Calculated properties

## Ru(0001)-p(2×2)-O (θ = 1/4, hcp sites), intact adsorbed BCl3, coverage 0.99 × 10¹⁴ cm⁻²
r²SCAN on r²SCAN+rVV10 geometries results
remark: at best metastable, as a reacted form is lower
work function with the adsorbate: 5.40 eV

## Cl/Si(100)-(2×1) at one Cl per dimer atom, reaction Cl* + AsH3 → AsH2* + HCl, surface cell area 1.18 nm², p = 10 Pa
transition-state theory on optB88-vdW//r²SCAN+rVV10 results
remark: r2SCAN+rVV10 missed its lab check on sticking probabilities
Arrhenius activation energy of the reaction from the adsorbed state (250 °C): 1.14 eV
log10 of the rate constant of the reaction from the adsorbed state in s⁻¹ (250 °C): -0.4
log10 of the reverse rate constant in s⁻¹ (250 °C): 8.1
log10 of the reaction probability per collision (250 °C): -13.3

## gaseous Fe(dmbd)(CO)2, name: dicarbonyl(2,3-dimethylbutadiene)iron
binary-encounter-Bethe (BEB) theory on Hartree-Fock orbitals with an ωB97M-V threshold results
remark: not checked against measurements; Hartree-Fock's electronic state may differ from DFT's; a ground state's spin is unsure
electron-impact ionization rate coefficient (Maxwellian electrons, kT = 2 eV): 8.1e-16 m³/s
electron-impact ionization rate coefficient (Maxwellian electrons, kT = 3 eV): 4.7e-15 m³/s
electron-impact ionization rate coefficient (Maxwellian electrons, kT = 5 eV): 2.6e-14 m³/s
electron-impact ionization rate coefficient (Maxwellian electrons, kT = 10 eV): 1.3e-13 m³/s

## scandium trialuminide (Pm-3m, #221), exactly stoichiometric
r²SCAN + transition-state theory with r²SCAN vibrations results
remark: this method missed its lab check on diffusion in compounds; a lower path may exist
Arrhenius activation energy at 300 °C of the net-transport (not tracer) diffusivity of Al: 2.32 eV
log10 of the net-transport (not tracer) diffusivity of Al in cm²/s at 100 °C: -32.7
log10 of the net-transport (not tracer) diffusivity of Al in cm²/s at 300 °C: -21.8
log10 of the net-transport (not tracer) diffusivity of Al in cm²/s at 400 °C: -18.8
prefactor of the net-transport (not tracer) diffusivity of Al: 0.03 cm²/s
activation volume of the net-transport (not tracer) diffusivity of Al: 1.08 atomic volumes

## low-density a-InGaZnO4 (ρ = 5.24 g/cm³), O atom (bonded to 4 In; 3.55 Å from the defect) at an O vacancy holding one H (charge -1; as H on metal; the missing O was bonded to 2 In and 1 Zn; nearest metals In at 1.6 Å, In at 1.8 Å, Zn at 2.2 Å, Zn at 2.6 Å and In at 3.4 Å)
HSE06 on r²SCAN geometries results
remark: such values missed their lab check; a learned potential made the glass; metals trap two of the electrons, and in HSE06 such forms are almost never as stable as charge +1
quadrupole coupling C_Q of ¹⁷O: 2.64 MHz

## α-cristobalite SiO2(101) with a single-silanol density of 4.9 nm⁻², after 3.7 nm⁻² of OH were swapped for Cl, cell area 1.63 nm²
r²SCAN+rVV10 results
highest occupied level of the slab (relative to vacuum): -8.53 eV
lowest unoccupied level of the slab (relative to vacuum): -1.76 eV

## 3C-silicon carbide (F-43m, #216), Mn_{Si} defect, defect conc. 1E20/cm3, q = +1, 2 unpaired e⁻, excl. free-carrier scattering
HSE06 (partly with r²SCAN force constants) + T-matrix and Boltzmann transport results
remark: the same calculation in r2SCAN missed its lab check on dopants that give free carriers; leaves out scattering by the defect's spin or reorientation; from a small supercell, whose images affect the defect strongly
mean phonon-defect scattering rate from the mass change alone (2 THz): 0.065 ns⁻¹
mean phonon-defect scattering rate from the mass change alone (3 THz): 0.39 ns⁻¹
mean phonon-defect scattering rate from the mass change alone (4 THz): 1.6 ns⁻¹
mean phonon-defect scattering rate from the mass change alone (6 THz): 19 ns⁻¹
mean phonon-defect scattering rate from the mass change alone (8 THz): 92 ns⁻¹
mean phonon-defect scattering rate from the mass change alone (12 THz): 40 ns⁻¹

## adsorbed C2H4 on Sc–Si-terminated ScSi(010) (lattice constants ordered c < a < b)
detailed balance with unit sticking on RPBE//rev-vdW-DF2 results
remark: the same calculation in rev-vdW-DF2 missed its lab check on binding energies
log10 of the desorption rate constant in s⁻¹ (200 °C): 12.5
log10 of the desorption rate constant in s⁻¹ (300 °C): 13.1
log10 of the desorption rate constant in s⁻¹ (400 °C): 13.5

## Sr2ZrO4 member of the Ruddlesden-Popper homologous series, film orientation: (001), biaxial strain: 0%, SG: P42/ncm
DD-PBE0 on r²SCAN+rVV10 geometries results
remark: not checked against measurements
theoretical band gap: 5.6 eV

## bare TiN(100) versus amorphous SiO2 with 4.1 OH per nm², initial uptake of MoCl5 after the inhibitor hexafluoroacetylacetone (enol) (100 Pa; a full layer wherever it stays), at 10 Pa precursor
transition-state theory on optB88-vdW//r²SCAN+rVV10 (no better than guessing on published processes) results
remark: r2SCAN+rVV10 missed its lab check on sticking probabilities; first steps on ideal surfaces, not a film's selectivity; one patch of a glass that a learned potential made; the limits are for a further step that takes 1 s or no time; the slab has a lower form; this approach missed its lab check on selectivity; uptake on SiO2 may be too low; uptake on TiN(100) may be too low
lower limit of log10 of the uptake rate on TiN(100) over that on SiO2 (250 °C): -33.8
lower limit of log10 of the uptake rate on TiN(100) over that on SiO2 (400 °C): -27.3
lower limit of log10 of the uptake rate on TiN(100) over that on SiO2 (550 °C): -22.7
upper limit of log10 of the uptake rate on TiN(100) over that on SiO2 (250 °C): -11.7
upper limit of log10 of the uptake rate on TiN(100) over that on SiO2 (400 °C): -10.1
upper limit of log10 of the uptake rate on TiN(100) over that on SiO2 (550 °C): -8.7

## gas-phase dissociative electron attachment e⁻ + RuCp(SiH3)(CO) → Ru(SiH3)(CO) + Cp⁻
r²SCAN-D4//ωB97X-D3(BJ) results
remark: not checked against measurements
thermochemical threshold energy at 0 K: 2.43 eV

## gaseous RhO(OH)2⁺, cation of: dihydroxooxorhodium
ωB97M-V//ωB97X-D3(BJ) results
remark: a ground state's spin is unsure
ground-state spin multiplicity: 3

## H interstitial in amorphous In-Ga-Zn-O (In:Ga:Zn = 2:1:2), 161-atom model no. 5, EF = E_CBM, chemical potential from ½H2
HSE06 (relaxed in HSE06) results
remark: a learned potential made the glass; not checked against measurements
formation energy at the most stable site (charge +1): -1.29 eV
formation energy at the most stable site (charge -1, counting only the hydride at -1): 0.56 eV

## AlCl/Ni(111), A = 0.85 nm²
rev-vdW-DF2 results
remark: a forced packing, past saturation
work function (11.8 per nm²): 5.23 eV
mean Bader charge per adsorbate (11.8 per nm²): 0.94 e

## AlI on the (321) surface of molybdenum
detailed balance with unit sticking on RPBE//rev-vdW-DF2 results
remark: the same calculation in rev-vdW-DF2 missed its lab check on binding energies
log10 of the desorption rate constant in s⁻¹ (200 °C): -19.3
log10 of the desorption rate constant in s⁻¹ (300 °C): -13.1
log10 of the desorption rate constant in s⁻¹ (400 °C): -8.8

## amorphous oxide of In and Zn in the atomic ratio 1:5, O atom (bonded to 4 Zn; 3.04 Å from the defect) at an O vacancy holding two H (charge +2; as one H on metal and a hydroxyl; the missing O was bonded to 1 In and 3 Zn; nearest metals Zn at 1.9 Å, Zn at 2.2 Å, In at 2.3 Å, Zn at 2.8 Å and Zn at 3.1 Å)
HSE06 on r²SCAN geometries results
remark: such values missed their lab check; a learned potential made the glass
quadrupole coupling C_Q of ¹⁷O: 2.45 MHz

## bond scission of adsorbed CH2C that gives CHC* and H* on rhodium (111)
harmonic transition-state theory on r²SCAN+rVV10//rev-vdW-DF2 results
remark: the same calculation in rev-vdW-DF2 missed its lab check on barriers; the slab's lower magnetic state isn't used
log10 of the forward rate constant in s⁻¹ (200 °C): 2.6
log10 of the forward rate constant in s⁻¹ (300 °C): 4.5
log10 of the forward rate constant in s⁻¹ (400 °C): 5.8
log10 of the backward rate constant in s⁻¹ (300 °C, per site at unit coverages): 5.2

## a-InGaZnO (In:Ga:Zn = 5:1:3), Zn atom (bonded to 4 O; 2.50 Å from the defect) at interstitial H (charge -1; as H on metal; nearest metals Zn at 1.7 Å, In at 1.7 Å, Zn at 2.5 Å, In at 3.1 Å and In at 3.3 Å)
LAK on r²SCAN geometries results
remark: such values missed their lab check; a learned potential made the glass; usually not the lowest form at this charge
quadrupole coupling C_Q of ⁶⁷Zn: 14.2 MHz

## one N atom replacing one O atom in a-Ga2O3, O site, originally CN = 3 with r(O–Ga) = 1.82, 1.91, 1.95 Å, EC − EF = 0, w.r.t. ½N2 and ½O2
HSE06 results
remark: a learned potential made the glass; not checked against measurements, and a related check on crystals missed; one site in one model
formation energy (charge +1): 6.49 eV
formation energy (charge -1): 3.70 eV

## a parallel bilayer of WSe2 sliding from AbA BcB to AbA CaC stacking, under a vertical pressure of 1 GPa, sites lettered from the bottom, anions in capitals
LDA results
remark: not checked against measurements
lattice constant (fixed at the lone layer's): 3.252 Å
change in the electrostatic potential step (vacuum above minus below): 164.9 mV
switchable 2D polarization (half the magnitude of the change in the vertical dipole per area): 0.730 pC/m
sliding barrier: 26.36 meV per unit cell
sliding barrier per area: 2.877 meV/Å²
peak interlayer shear stress: 780 MPa

## NH3* on Si-terminated HfSi(210) (cell axes b < c < a)
detailed balance with unit sticking on RPBE//rev-vdW-DF2 results
remark: the same calculation in rev-vdW-DF2 missed its lab check on binding energies
log10 of the desorption rate constant in s⁻¹ (200 °C): 6.7
log10 of the desorption rate constant in s⁻¹ (300 °C): 8.1
log10 of the desorption rate constant in s⁻¹ (400 °C): 9.1

## reaction Al(C2H5)(dmap)* → Al(C2H5)* + dmap* on Al-terminated θ-CuAl2(001), dmap: 1-dimethylamino-2-propoxide
RPBE//rev-vdW-DF2 results
remark: DFT didn't follow the whole path
activation barrier from the adsorbed reactant: 1.05 eV

## OH⁻-induced splitting of the Si–N bond of the water-solvated silicon nitride cluster Si(NH2)2(OH)-NHSiH3, 1 further explicit water, etchant at 1 mol/L, associative path
ωB97M-V/SMD//B3LYP-D4 results
remark: this method missed its lab check; with so few waters the separated reactants lie too high, so the etchant seems too reactive
Gibbs energy of the reactant complex relative to the separated reactants (25 °C): -7.0 kJ/mol
Gibbs energy of the first transition state relative to the separated reactants (Si-O forms, 25 °C): 41.9 kJ/mol
Gibbs energy of the intermediate relative to the separated reactants (adduct, 25 °C): 12.3 kJ/mol
Gibbs energy of the second transition state relative to the separated reactants (Si-N breaks and 2 H transfers, 25 °C): 42.5 kJ/mol
Gibbs energy of the product complex relative to the separated reactants (25 °C): -31.0 kJ/mol

## HMe-amd adsorbed on Cu(111), HMe-amd: N,N'-dimethylacetamidine
rev-vdW-DF2 results
shortest bond from adsorbate N to surface Cu: 2.06 Å
longest C-N bond length within the adsorbate: 1.46 Å
C-C bond length within the adsorbate: 1.51 Å

## 2H-tungsten disulphide (P63/mmc, #194), Ce_{W} defect
r²SCAN+rVV10 with HSE06 band edges results
remark: such peaks were too low in GaN; not checked against measurements
emission peak if radiative (hole capture at charge -2): 0.80 eV

## wurtzite AlN with 50% Sc on the cation sublattice, (0001) film, biaxial strain ε = +2%, one quasi-random cation arrangement in an Al24Sc24N48 cell
r²SCAN+rVV10 results
remark: not checked against measurements
lattice constant a: 3.452 Å
lattice constant c: 4.591 Å

## α-quartz GeO2 (P3121), F on O's site, charge 0, spin 1/2, about C1 symmetry, nucleus: O with 2 Ge at 1.74 to 1.78 Å, 1.78 Å from the atom with the most spin
PBEsol on HSE06 geometries results
remark: this charge is never the stable one
isotropic ¹⁷O hyperfine coupling a: -55.4 MHz
axial ¹⁷O hyperfine coupling b (A∥ = a + 2b): -18.6 MHz
quadrupole coupling eQVzz/h of ¹⁷O: -6.75 MHz
net spin on the atom (in its Voronoi cell): 0.114 electrons

## cubic rhenium trioxide (Pm-3m, #221), geometry optimized at the r²SCAN level
HSE06 results
product ρλ of resistivity and mean free path (constant mean free path): 12.9 ×10⁻¹⁶ Ω m²

## Ge-H cleavage in Ge(GeH3)2(OH)-H by F⁻ (Ge cluster model, aqueous), 3 extra explicit H2O, [etchant] = 1 M, associative alternative to the lowest pathway found
LC-ωPBE-D3(BJ)/SMD//B3LYP-D4 results
remark: this method missed its lab check; rough, as a constrained structure stands in for a saddle; ωB97M-V's barriers for Ge and SiGe are far above those from measured etch rates
Gibbs energy barrier at 25 °C (largest rise from the reactants or any minimum reached first): 159.6 kJ/mol

## single gas-phase pair of neutral H and He atoms, lowest-energy state found, with respect to the isolated atoms
scalar-relativistic CCSD(T) results
remark: not checked against measurements
interaction energy (0.05 Å apart): 468.7 eV
interaction energy (0.07 Å apart): 306.8 eV
interaction energy (0.1 Å apart): 188.0 eV
interaction energy (0.125 Å apart): 134.5 eV
interaction energy (0.15 Å apart): 100.3 eV
interaction energy (0.2 Å apart): 60.39 eV

## amorphous In-Ga-Zn oxide (In:Ga:Zn = 1:3:2), O atom (bonded to 2 Ga and 1 Zn; 3.71 Å from the defect) at interstitial H (charge +1; as a hydroxyl; nearest metals Ga at 2.4 Å, In at 2.7 Å, In at 2.7 Å, Ga at 3.0 Å and Zn at 3.3 Å)
HSE06 on r²SCAN geometries results
remark: such values missed their lab check; a learned potential made the glass
quadrupole coupling C_Q of ¹⁷O: 5.73 MHz

## single gas-phase pair of neutral Ru and Ir atoms, lowest state found, classical two-body scattering using the repulsive portion of V(R), COM collision energy
scalar-relativistic r²SCAN results
remark: not checked against measurements
momentum-transfer cross section (at 100 eV): 4.82 Å²
momentum-transfer cross section (at 300 eV): 3.32 Å²
momentum-transfer cross section (at 1000 eV): 2.00 Å²
momentum-transfer cross section (at 3000 eV): 1.13 Å²